Calculated properties

a Ga dangling bond (backed by three N) with Si in place of the Ga near the interface of SiO2 on the polar faces of GaN, 0.7 Å into the GaN from interface 1, the Ga face, (0001), of GaN against SiO2
functional: r²SCAN
remark: one site in one model; shallow levels aren't counted
lowest-energy charge state with the Fermi level at the GaN valence band edge: 2 e
q (E_F at GaN CBM): 0.00 e